Calculated properties

Sr2ZrSnSi2O10 [Pna21] | hybrid DFT (HSE06) (remark: without LO-TO splitting) | highest zone-center phonon frequency: 1059 cm-1